formula	symmetry	case	functional	remark	result
SrAlIO6	#163	at 300 K	r2SCAN	-	median free path of the heat carriers 32 nm; median group velocity of heat-carrying phonons 3.1 km s⁻¹; median τph (heat carriers) 11 ps
elpasolite Cs2NaBiF6	-	holes	HSE06 + spin-orbit coupling	The holes are so heavy that they may hop rather than move in bands, which the calculation assumes	maximum PF/τ at 300 K 18 ×10¹⁰ W/(m K² s); maximum PF/τ at 600 K 20 ×10¹⁰ W/(m K² s); maximum PF/τ at 900 K 19 ×10¹⁰ W/(m K² s)